First-principles data

CsCl-type CaHg, cell and coordinates from the r²SCAN meta-GGA by r²SCAN with spin–orbit coupling -> Fermi velocity averaged over the Fermi surface 8.29 ×10⁵ m/s